Q: What does one-shot HSE06 on r2SCAN+rVV10 orbitals and geometries give for an unsupported 6-cation-layer ZrO₂ (100) slab cleaved from the monoclinic P21/c phase (bare) (remark: not checked against measurements; the k-mesh can miss a band edge)?
A: The electron affinity (from the bulk band edge, mean of both faces) is 3.20 eV.

Q: What does HSE06 on r2SCAN+rVV10 geometries give for a free-standing HfO₂ slab (parent phase: polar orthorhombic Pca21, orientation: (010), cation layers: 6) (polar axis c, with 2 × (O added as a peroxide) on each face per 26 Å² cell) (remark: not checked against measurements; the k-mesh can miss a band edge)?
A: The electron affinity (from the bulk band edge, face with the higher vacuum level) is 4.29 eV and the electron affinity (from the bulk band edge, face with the lower vacuum level) is 2.85 eV.

Task: estimate the r2SCAN+rVV10 result for an unsupported 6-cation-layer Hf₀.₅Zr₀.₅O₂ (010) slab cleaved from the monoclinic P21/c phase (Hf and Zr in alternate planes, with 2 × (O added as a peroxide) on each face per 27 Å² cell) (remark: not checked against measurements; the k-mesh can miss a band edge).
Answer: electron affinity (from the bulk band edge, mean of both faces) 3.91 eV